Calculations on a loss peak (mostly the C-C stretch of CH bonded to two C and Ru) in the infrared difference spectrum (after less before, reacting groups only, field normal to the surface, 20 cm-1 line width) of the step O-H* + O-Ru(EtCp)* → (O)2Ru* + EtCpH (earlier: Ru(EtCp)(dmpd) binds at O-H and loses dmpd as Hdmpd; dmpd = 2,4-dimethylpentadienyl) on OH-terminated amorphous SiO2 (4.1 OH nm⁻²) (1.5 nm² supercell) with r²SCAN+rVV10 (remark: such values missed their lab check in r2SCAN+rVV10; one small patch, and a learned potential made the glass; the product may have lower forms) yield a harmonic wavenumber of 1400 cm-1.